Computed values

compound & system & method & remark & change in adsorption energy from the clean surface (positive if weaker) [eV] \\
\hline
Rh(cod)Cp adsorbed on Rh(111) precovered with 7.6 O per nm² & 1.57 nm² cell, cod: 1,5-cyclooctadiene & optB88-vdW//rev-vdW-DF2 & the same calculation in rev-vdW-DF2 missed its lab check on clean surfaces; the layer has a lower arrangement that the search missed; the search may have missed a lower arrangement of the layer & -0.09 \\
N2H4 on EtCp-precovered Ir(111) (1.9 EtCp/nm²) & 1.61 nm² cell & r2SCAN+rVV10//rev-vdW-DF2 & the same calculation in rev-vdW-DF2 missed its lab check on clean surfaces; the clean surface's cell may differ in width & 0.50 \\
OOH adsorbed on Ru(0001) with an O precoverage of 11.8 nm⁻² & 1.02 nm² cell & RPBE//rev-vdW-DF2 & the same calculation in rev-vdW-DF2 missed its lab check on clean surfaces; an adsorbed state may be short-lived; a bond is so stretched that an adsorbate may be little more than its pieces; includes a transfer of charge that depends on the cell, and is probably overstated & 0.92 \\
MoO2(acac)2 adsorbed on Mo(321) precovered with 16.2 B per nm² & 1.67 nm² cell, acac: acetylacetonate & rev-vdW-DF2 & this method missed its lab check on clean surfaces; an adsorbed state may be short-lived; the clean surface was searched harder than the layer; it binds differently on the clean surface & 3.00 \\